* YSeF (yttrium fluoroselenide) in #62, neutral hydrogen at an interstitial site, supercell of 24 atoms: DFT (LDA) (remark: doubtful: the moment doesn't fit the electron count, so bands are partly filled on this k-mesh) net magnetic moment of the simulation cell (spin only) 0.555 Bohr magnetons, largest local magnetic moment (spin contribution) 0.059 Bohr magnetons
* InClBr$_2$ in #1, chlorine-site tellurium (site 2 of 2), 1 out of 8: DFT (LDA) net magnetic moment of the simulation cell (spin only) 1 Bohr magnetons, largest local magnetic moment (spin contribution) 0.902 Bohr magnetons
* Ba3Y2MoO9 in P-3m1, neutral O vacancy (6-fold site), 30-atom cell: DFT-r2SCAN (remark: doubtful) net magnetic moment of the simulation cell (spin only) 2 Bohr magnetons, largest local magnetic moment (spin contribution) 0.422 Bohr magnetons
* GeSi$_2$ in #194, neutral germanium monovacancy, supercell of 36 atoms: DFT (LDA) (remark: doubtful: the moment doesn't fit the electron count, so bands are partly filled on this k-mesh) net magnetic moment of the simulation cell (spin only) 0.700 Bohr magnetons, largest local magnetic moment (spin contribution) 0.252 Bohr magnetons
* LiMnPO$_5$ in #2, phosphorus-site germanium, 1 out of 4: DFT-r2SCAN net magnetic moment of the simulation cell (spin only) 1 Bohr magnetons, largest local magnetic moment (spin contribution) 2.457 Bohr magnetons
* RbKAuP in #40, phosphorus-site silicon, 1 out of 8: TM net magnetic moment of the simulation cell (spin only) 1 Bohr magnetons, largest local magnetic moment (spin contribution) 0.139 Bohr magnetons
* CaInClBr$_2$ in #63, neutral chlorine monovacancy, supercell of 30 atoms: r²SCAN+rVV10 net magnetic moment of the simulation cell (spin only) 1 Bohr magnetons, largest local magnetic moment (spin contribution) 0.151 Bohr magnetons
* Ag$_2$HgSiS$_4$ in #121, mercury-site gallium, 1 out of 4: r²SCAN+D3(BJ)-ATM (remark: doubtful) net magnetic moment of the simulation cell (spin only) 0.185 Bohr magnetons, largest local magnetic moment (spin contribution) 0.049 Bohr magnetons
* γ-GaSe in R3m, Li substituting for Se (site 2 of 2), 1 in 14: MS0 net magnetic moment of the simulation cell (spin only) 1 Bohr magnetons, largest local magnetic moment (spin contribution) 0.091 Bohr magnetons
* W2Mo3S2Se8, Bi substituting for Mo (site 3 of 3) in a sheet, 1 in 6: DFT-PBEsol (remark: doubtful) net magnetic moment of the simulation cell (spin only) 1 Bohr magnetons, largest local magnetic moment (spin contribution) 0.441 Bohr magnetons
* SrCa2CuF8 in P-1, neutral H interstitial, 36-atom cell: DFT-PBEsol net magnetic moment of the simulation cell (spin only) 2 Bohr magnetons, largest local magnetic moment (spin contribution) 0.566 Bohr magnetons
* SO$_3$ (sulphur trioxide) in #14, oxygen-site phosphorus (site 2 of 3), 1 out of 24: r²SCAN+rVV10 net magnetic moment of the simulation cell (spin only) 1 Bohr magnetons, largest local magnetic moment (spin contribution) 0.355 Bohr magnetons
* gurimite (barium orthovanadate), vanadium-site magnesium, 1 out of 4: DFT-PBEsol net magnetic moment of the simulation cell (spin only) 3 Bohr magnetons, largest local magnetic moment (spin contribution) 0.694 Bohr magnetons
* SrSnF6 in Fm-3m, In substituting for Sn, 1 in 4: DFT-r2SCAN net magnetic moment of the simulation cell (spin only) 0.979 Bohr magnetons, largest local magnetic moment (spin contribution) 0.153 Bohr magnetons
* Na$_4$MgSi$_2$Se$_6$ in #5, neutral magnesium-on-sodium antisite (site 3 of 4), supercell of 26 atoms: TASK net magnetic moment of the simulation cell (spin only) 0.994 Bohr magnetons, largest local magnetic moment (spin contribution) 0.097 Bohr magnetons
* Ag$_2$SiS$_3$ in #9, silver-site cadmium (site 1 of 2), 1 out of 12: DFT (LDA) (remark: doubtful: the moment doesn't fit the electron count, so bands are partly filled on this k-mesh) net magnetic moment of the simulation cell (spin only) 0.889 Bohr magnetons, largest local magnetic moment (spin contribution) 0.142 Bohr magnetons